Zn7P (space group Fm-3m) (at the lattice parameters of Cu7P) was studied in HSE12, where its calculated Eg equals 0.00 eV.
Within PBEsol, CaLiPb (space group I4/mmm) (remark: without LO-TO splitting) is found to have a highest-frequency Γ mode without LO–TO splitting of 362 1/cm.
BaZn2O3 (space group Immm) was studied in LDA, where its calculated smallest direct gap equals 2.167 eV.
Within PBEsol, Ca2CdTe2S (space group Immm) is found to have a calculated Eg of 0.78 eV.
Ta2NbPt (space group P4/mmm) was studied in PET-OMat-S (machine-learned potential), where its heat of formation equals -0.33 eV per atom.
Within SG4, cubic Laves phase NbCo2 is found to have a density of electronic states g(E) within roughly 0.2 eV on either side of the Fermi level of 1.566 states/eV per atom.
Within HSE03, TaTiNb4Si4 (space group P4/m) is found to have a calculated Eg of 0.00 eV.
Cd2SnSiP4 (space group I-4) was studied in r²SCAN, where its atomic volume equals 23.3 A^3/atom.
PdPt3S4 (space group C2/m) was studied in HSE06, where its atomic volume equals 16.9 A^3/atom.
Within r²SCAN, Pd4Si (space group Cmmm) is found to have a lowest optical-branch frequency at the BZ center (negative for an imaginary mode) of 93.67 1/cm.
NaAlSnTe3Se (space group P1) was studied in PBEsol, where its atomic volume equals 34.0 A^3/atom.
Within PBEsol, NbPtGa (space group F-43m) is found to have an atomic volume of 17.9 A^3/atom.
Within PET-MAD-S 1.6 (machine-learned potential), Ti3Pt4 (space group I4/mmm) (+1.6% strain applied along the [100] axis) is found to have a lowest optical-branch frequency at the BZ center (negative for an imaginary mode) of 56.60 1/cm.
MnIn (space group P6/mmm) was studied in HSE06, where its atomic volume equals 22.7 A^3/atom.
InGaP2 (space group Cm) was studied in PBEsol, where its atomic volume equals 22.6 A^3/atom.
W3Fe5 (space group P4/mmm) (under an applied pressure of 1.5 GPa) was studied in LDA, where its atomic volume equals 12.2 A^3/atom.
SrTe (space group R3m) was studied in vdW-DF-cx, where its atomic volume equals 36.8 A^3/atom.
MnTiF6 (space group Fm-3m) (+2% uniaxial deformation along [111], cell otherwise fixed) was studied in MACE-MPA-0 (machine-learned potential), where its lowest optical-branch frequency at the BZ center (negative for an imaginary mode) equals 41.14 1/cm.
Within PBEsol, Ca2AuGa3 (space group Cm) is found to have a heat of formation of -0.65 eV per atom.
Within HSE06+D3(BJ), HfMoS3Te (space group P3m1) is found to have an atomic volume of 19.7 A^3/atom.
Ta2Hf5 (space group I4/mmm) was studied in r2SCAN-L, where its heat of formation equals 0.11 eV per atom.
Ca3Al2GaSi2NbO14 (space group C2) was studied in r2SCAN+D3(BJ) (remark: doubtful), where its hole effective mass mh* harmonically averaged over directions equals 3.312 m_e.
Within MACE-MPA-0 (machine-learned potential), AgScZr2 (space group P4mm) is found to have a heat of formation of -0.11 eV per atom.
Within PBEsol, PdPt3Al8 (space group Pm-3m) is found to have a G_VRH of 32.64 GPa, an isotropic Young's modulus in the Voigt–Reuss–Hill (VRH) scheme of 90.61 GPa, a highest Γ-point phonon frequency of the simulation cell of 324.1 1/cm, a ΔH_mix relative to PdAl2 (Fm-3m) and PtAl2 (Fm-3m) of 1.191 meV/atom, a Poisson's ratio (Hill) of 0.388 and a polycrystalline longitudinal sound velocity of 4.923 km s⁻¹.
CdPbGeO4 (space group Pmc21) (on the lattice of CdSnGeO4) was studied in HSE06 (remark: doubtful: this method may have relaxed the cell to another structure than the given one), where its calculated smallest direct gap equals 1.030 eV.
Y2MnFe3Al4C2 (space group Fmmm) was studied in r²SCAN, where its unit cell dimension a equals 7.715 Å, its lattice parameter b equals 7.735 Å, its c-axis length equals 10.98 Å, its crystallographic density Dx equals 5.394 g/cm3 and its average nearest-neighbor distance equals 2.222 Å.
MgCd3O4 (space group P-43m) (-1.5% strain applied along the [110] axis) was studied in HSE12 (remark: without LO-TO splitting), where its highest-frequency Γ mode without LO–TO splitting equals 515 1/cm.
Within PBEsol, YScAl4 (space group F-43m) is found to have a B0 of 88 GPa.
K2TiTeO6 (space group Fm-3m) was studied in r2SCAN+D3(BJ), where its atomic volume equals 11.8 A^3/atom.
Within BLYP, MgCd2Zn2S5 (space group Imm2) (remark: without LO-TO splitting) is found to have a highest-frequency Γ mode without LO–TO splitting of 362 1/cm.
Within PBEsol, LaBrI2 (space group P21/m) is found to have a hole effective mass mh* harmonically averaged over directions of 0.643 m_e, a G_VRH of 14.38 GPa, an isotropic Young's modulus in the Voigt–Reuss–Hill (VRH) scheme of 36.66 GPa, a Poisson's ratio (Hill) of 0.275 and a polycrystalline longitudinal sound velocity of 2.876 km s⁻¹.
Within HISS, AlTaGe (space group P4/nmm) is found to have a calculated Eg of 0.00 eV.